{"compound": "Sr2Sn", "space_group": "Pnma, orthorhombic", "system": "substitutional yttrium impurity at the strontium site, on the 4c site with fractional coordinates (0.15, 0.25, 0.57)", "method": "hybrid DFT (HSE06)", "donor level (+/0) above Ev [eV]": 0.59, "donor level (+/0) below Ec [eV]": 0.00}
{"compound": "Hf2N2S", "space_group": "P-3m1, trigonal", "system": "substitutional silicon impurity at the nitrogen site", "method": "hybrid DFT (HSE06)", "remark": "further charges may be stable", "transition level (3+/+) above Ev [eV]": 1.21, "transition level (3+/+) below Ec [eV]": 0.55, "donor level (+/0) above Ev [eV]": 1.55, "donor level (+/0) below Ec [eV]": 0.21, "acceptor level (0/−) above Ev [eV]": 1.65, "acceptor level (0/−) below Ec [eV]": 0.11}